Computed values

formula	space group	theory	L* (CIELAB colour)	color coordinate a*	CIELAB b* (+ yellow, − blue)	CIE 1976 a,b chroma
Ca3PtIn3Ge2 (calcium platinum indium germanide)	P-62m, No. 189	r2SCAN	80	-4	1	5
intermetallic Zr12IrIn3	P4/mmm, No. 123	r2SCAN	81	0.00	4	4
intermetallic Ca2In6Ga	Cmmm, No. 65	r2SCAN	88	1	-1	1
Zr3CBiN	P-3m1, No. 164	r2SCAN	83	0.00	14	14
Ru4Al3Ge (ruthenium aluminum germanide)	Pmmm, No. 47	r2SCAN	60	-1	-16	16
Sc2CoCuC (scandium cobalt copper carbide)	P4/mmm, No. 123	r2SCAN	73	-3	1	3
Zr6In5Sn	Immm	r2SCAN	74	3	1	3
intermetallic ScRu2Al2	P4/mbm, No. 127	r2SCAN	75	2	2	3
intermetallic Y8Rh3Pt2	Cmmm, No. 65	r2SCAN	76	1	14	14
Y2Ni3Al5	Cmc21	r2SCAN	77	1	-1	1
intermetallic Nb2Ru3Pt3	Pmmm, No. 47	r2SCAN	84	0.00	-1	1
Na2Sc2Bi2O (sodium scandium bismuth oxide)	I4/mmm, No. 139	r2SCAN	63	-3	-8	8
intermetallic Y3Pd3Ga2	Cmcm, No. 63	r2SCAN	83	-3	22	22
intermetallic Ta3WMo8	Immm, No. 71	r2SCAN	79	3	-2	3
LaYAlGe (lanthanum yttrium aluminum germanide)	Amm2, No. 38	r2SCAN	73	1	-3	3
SrRuRhB2	I-4m2	r2SCAN	68	-4	9	9